Computed values

| Compound | Space group | Method | Result |
|---|---|---|---|
| SrEuAg2Te2F2 | P4mm | r2SCAN | field gradient Vzz (Ag) -1.89 ×10²¹ V/m²; field gradient's asymmetry (Ag) 0.14; field gradient Vzz (Sr) 3.62 ×10²¹ V/m²; field gradient's asymmetry (Sr) 0.00; quadrupole coupling size (Sr) 26.7 MHz; highest NQR line (Sr) 4.45 MHz |
| monoclinic Na$_{2}$H$_{4}$TeO$_{6}$ | C2/c | r2SCAN+rVV10 | field gradient Vzz (Te) 10.8 ×10²¹ V/m²; field gradient's asymmetry (Te) 0.68 |